We ran r²SCAN+rVV10//rev-vdW-DF2 on the dissociation of adsorbed BH$_{2}$Cl into adsorbed BH$_{2}$ and Cl on Mo(321) (remark: the same calculation in rev-vdW-DF2 missed its lab check) and found that its activation barrier relative to the adsorbed reactant is 0.06 eV and its E$_{a}$,app (from the gas-phase reactant) is -2.90 eV.

When the dissociation of adsorbed CCH$_{2}$CH$_{2}$CCCHCHC into adsorbed CCHCH$_{2}$CCCHCHC and H on Ru(0001) is calculated with rev-vdW-DF2 (remark: this method missed its lab check), the activation barrier relative to the adsorbed reactant is 0.50 eV.

When Al(CH$_{3}$)$_{2}$ClI_ads → Al(CH$_{3}$)$_{2}$I_ads + Cl_ads on aluminum-terminated Al$_{3}$Ti(110) is calculated with r²SCAN+rVV10//rev-vdW-DF2 (remark: the same calculation in rev-vdW-DF2 missed its lab check; a lower path, on which other bonds change too, may exist), the activation barrier relative to the adsorbed reactant is 0.79 eV.

When C–H bond scission in C5H6* to give C5H5* and H* on Rh(111) is calculated with optB88-vdW//rev-vdW-DF2 (remark: the same calculation in rev-vdW-DF2 missed its lab check), the activation barrier relative to the adsorbed reactant is 0.38 eV and the E$_{a}$,app (from the gas-phase reactant) is -1.81 eV.

We ran rev-vdW-DF2 on the reaction Al(C2H5)F2* → Al(C2H5)F* + F* on Al-terminated γ-TiAl(110) (remark: this method missed its lab check) and found that its activation barrier relative to the adsorbed reactant is 0.60 eV and its E$_{a}$,app (from the gas-phase reactant) is -1.37 eV.

We ran RPBE//rev-vdW-DF2 on Mo(NH)F$_{2}$* dissociation to MoNF$_{2}$* and H* on the Mo/N termination of β-Mo$_{2}$N(001) (remark: the barrier may be too low, as DFT didn't follow the whole path) and found that its activation barrier relative to the adsorbed reactant is 1.25 eV.

We ran optB88-vdW//rev-vdW-DF2 on the reaction SiH3Cl* → SiH3* + Cl* on Si-terminated C54-TiSi2(111) precovered with 10.3 Cl per nm² (1.36 nm² surface supercell) (remark: the same calculation in rev-vdW-DF2 missed its lab check on clean surfaces' barriers; the surface itself rearranges; the layer rearranges into a lower form than its reference; the layer has a lower arrangement that the search missed; the barrier may be too high, as the path starts above the reactants' lowest state; counts from the reactant's rearranged layer; the top may be too high, as its layer is in a higher form than the reactant's; may include a further rebuilding of the surface) and found that its activation barrier relative to the adsorbed reactant is 2.60 eV and its reverse activation energy relative to the separately adsorbed products is 1.74 eV.

We ran rev-vdW-DF2 on C$_{2}$H$_{4}$_ads → CH$_{2}$CH_ads + H_ads on silicon-terminated Mo$_{5}$Si$_{3}$(110) (remark: this method missed its lab check) and found that its activation barrier relative to the adsorbed reactant is 0.78 eV and its E$_{a}$,app (from the gas-phase reactant) is -0.67 eV.

We ran rev-vdW-DF2 on the reaction Ni(Me-amd)* → Ni(CH3NC(CH3)NCH2)* + H* on Ni/Si-terminated NiSi(111) (Me-amd: N,N'-dimethylacetamidinate) (remark: this method missed its lab check; the barrier may be too low, as DFT didn't follow the whole path) and found that its activation barrier relative to the adsorbed reactant is 1.35 eV.

We ran optB88-vdW//rev-vdW-DF2 on CHCHCHCH* → CHCHCCH* + H* on the Si-terminated (10$\bar{1}$1) surface of hexagonal MoSi$_{2}$ (remark: the same calculation in rev-vdW-DF2 missed its lab check) and found that its activation barrier relative to the adsorbed reactant is 0.90 eV.

When the reaction cyclo[C(CCH3)CCHCHCH]* → cyclo[CCCHCHCH]* + CH3C* on Si-terminated CoSi2(111) is calculated with optB88-vdW//rev-vdW-DF2 (remark: the same calculation in rev-vdW-DF2 missed its lab check), the activation barrier relative to the adsorbed reactant is 1.25 eV.

We ran r²SCAN+rVV10//rev-vdW-DF2 on the surface reaction CNH$_{2}$_ads → CNH_ads + H_ads on CoSi(100), Co/Si termination (remark: the same calculation in rev-vdW-DF2 missed its lab check; the slab's lower magnetic state isn't used) and found that its activation barrier relative to the adsorbed reactant is 0.85 eV.

When cyclo[CH$_{2}$CH$_{2}$CH$_{2}$CHCH]* + * → cyclo[CH$_{2}$CH$_{2}$CHCHCH]* + H* over Ir(111) is calculated with rev-vdW-DF2 (remark: this method missed its lab check), the activation barrier relative to the adsorbed reactant is 0.52 eV and the E$_{a}$,app (from the gas-phase reactant) is -1.03 eV.

We ran RPBE//rev-vdW-DF2 on COOH* decomposition to CO* + OH* on an Ni-terminated δ-Ni$_{2}$Si(100) slab with axes labelled so that b < a < c and found that its activation barrier relative to the adsorbed reactant is 0.23 eV.

We ran RPBE//rev-vdW-DF2 on the reaction AlH(N(CH3)2)2* → AlH(N(CH3)2)* + N(CH3)2* on Al/Ni-terminated NiAl(110) and found that its activation barrier relative to the adsorbed reactant is 0.97 eV and its E$_{a}$,app (from the gas-phase reactant) is -0.20 eV.

When the reaction cyclo[CH2CH2CH2CHCHCH]* → chd* + H* on N/Ti-terminated TiN(100) (chd: 1,3-cyclohexadiene) is calculated with r²SCAN+rVV10//rev-vdW-DF2 (remark: the same calculation in rev-vdW-DF2 missed its lab check), the activation barrier relative to the adsorbed reactant is 1.36 eV.